Computed values

We ran r2SCAN+rVV10 on K2TlNbBr8 (P-1) and found that its heat of formation is -1.3 eV atom⁻¹. When triclinic CoSn2F6·6H2O (No. 2) is calculated with r2SCAN+U+rVV10, the heat of formation is -1.5 eV atom⁻¹. When monoclinic C8H8N2Se (No. 14) is calculated with r2SCAN+rVV10, the heat of formation is 0.0 eV atom⁻¹. When monoclinic Au2La5 (No. 15) is calculated with DFT-r2SCAN, the heat of formation is -0.5 eV atom⁻¹. We ran DFT-r2SCAN on orthorhombic CuIr2La2 (No. 71) and found that its heat of formation is -0.6 eV atom⁻¹. When C12H18O4 (P-1) is calculated with r2SCAN+rVV10, the heat of formation is -0.3 eV atom⁻¹. We ran DFT-r2SCAN on tetragonal In4PtRh3 (No. 139) and found that its heat of formation is -0.5 eV atom⁻¹. We ran r2SCAN+rVV10 on MgPtF6 (C2/m) and found that its heat of formation is -2.4 eV atom⁻¹. We ran DFT-r2SCAN on monoclinic Au5Ba8 (No. 12) and found that its heat of formation is -0.6 eV atom⁻¹. When tetragonal ZnRh3V2 (No. 123) is calculated with DFT-r2SCAN, the heat of formation is -0.5 eV atom⁻¹. We ran DFT-r2SCAN on monoclinic PtRuTa2 (No. 12) and found that its heat of formation is -0.5 eV atom⁻¹. When trigonal SnBaP2Se8 (No. 147) is calculated with r2SCAN+rVV10, the heat of formation is -0.6 eV atom⁻¹. We ran DFT-r2SCAN on tetragonal Pt2Pd2Sr2P3 (No. 119) and found that its heat of formation is -1.0 eV atom⁻¹. We ran DFT-r2SCAN on orthorhombic Zn6Ni6Zr (No. 71) and found that its heat of formation is -0.3 eV atom⁻¹. When monoclinic Pd6Fe3Cr (No. 11) is calculated with DFT-r2SCAN, the heat of formation is -0.1 eV atom⁻¹. When tetragonal AlZrRu2 (No. 123) is calculated with DFT-r2SCAN, the heat of formation is -0.7 eV atom⁻¹. When orthorhombic IrRhMg2O8 (No. 65) is calculated with DFT-r2SCAN, the heat of formation is -1.4 eV atom⁻¹. When tetragonal Pd3NiTi8 (No. 123) is calculated with DFT-r2SCAN, the heat of formation is -0.4 eV atom⁻¹. We ran r2SCAN+rVV10 on monoclinic AmCuRb2Cl6 (No. 12) and found that its heat of formation is -2.0 eV atom⁻¹. When CrAu5 (Cm) is calculated with DFT-r2SCAN, the heat of formation is 0.0 eV atom⁻¹. Experiment gives Ta2O5 (phase not stated) a formation enthalpy of -486 kcal/mol (298 K). We ran DFT-r2SCAN on Ta2O5 (C2/m) and found that its heat of formation is -2.9 eV atom⁻¹. We ran r2SCAN+rVV10 on CsK2Na3Cl6 (C2/m) and found that its heat of formation is -2.2 eV atom⁻¹. When Sr2Pd3SnGe4 (P-4m2) is calculated with DFT-r2SCAN, the heat of formation is -0.6 eV atom⁻¹. When monoclinic Cu4Li3KF12 (No. 12) is calculated with r2SCAN+U, the heat of formation is -2.4 eV atom⁻¹. We ran DFT-r2SCAN on Pd2Pt6In (C2/m) and found that its heat of formation is -0.2 eV atom⁻¹. We ran r2SCAN+U on triclinic MoHg3Se2F6 (No. 2) and found that its heat of formation is -1.7 eV atom⁻¹. We ran DFT-r2SCAN on cubic Rh4AcLa (No. 216) and found that its heat of formation is -0.7 eV atom⁻¹. When RbMgCd3Sb3 (Pmm2) is calculated with r2SCAN+rVV10, the heat of formation is -0.3 eV atom⁻¹. When orthorhombic rubidium magnesium phosphate (RbMgPO4) (No. 33) is calculated with DFT-r2SCAN, the heat of formation is -2.7 eV atom⁻¹. When tetragonal Zn4Pd5Sc (No. 123) is calculated with DFT-r2SCAN, the heat of formation is -0.6 eV atom⁻¹. We ran DFT-r2SCAN on monoclinic K2NpO6 (No. 12) and found that its heat of formation is -2.0 eV atom⁻¹. We ran DFT-r2SCAN on orthorhombic Zn2CuPdSr (No. 44) and found that its heat of formation is -0.3 eV atom⁻¹.